Simulation summary

According to r²SCAN, CsRb2Ag3As2 [R-3m] has a calculated minimum vertical band gap of 1.600 eV.
According to WC, Ba3Y2MoO9 [P-3m1] has a calculated minimum vertical band gap of 2.141 eV.
According to HSE, Te2SeSO8 [Cm] (uniaxially strained by +1% along [010], zero transverse strain) has a calculated minimum vertical band gap of 4.218 eV.
At the rev-vdW-DF2 level, H5NCl2 [Imm2] shows a calculated minimum vertical band gap of 5.253 eV.
At the MS-PBEl level, MgB4 [Pnma] (+1.2% biaxial strain in the (001) plane) shows a calculated minimum vertical band gap of 0.768 eV.
According to GW (G0W0 from r2SCAN), Ba3In2As2P2 [Cm] (+1.5% biaxial strain in the (001) plane) has a calculated minimum vertical band gap of 1.095 eV.
At the evGW0@r2SCAN level, SbS2 [C2/m] shows a calculated minimum vertical band gap of 2.045 eV.
At the DD-RSH-CAM level, C2H6O6 [P21/c] (at a pressure of 3 GPa) shows a calculated minimum vertical band gap of 8.496 eV.
According to GGA-PBEsol, Al5As4Bi [I-4] has a calculated minimum vertical band gap of 1.344 eV.
According to HSE, stannite-type Cu2ZnSiS4 has a calculated minimum vertical band gap of 2.590 eV. Experiment gives Cu2ZnSiS4 (wurtz-stannite, Pmn21) a smallest direct gap of 3.48 eV (single crystal, E parallel to c, extrapolated to 0 K, piezoreflectance).
According to HSE, PbCd2SSe2 [P3m1] (same cell size and shape as PbGe2SSe2) has a calculated minimum vertical band gap of 1.752 eV.
According to DD-RSH-CAM, ZrTi3O8 [Pm] (uniaxial [010] strain of +1.2%) has a calculated minimum vertical band gap of 5.229 eV.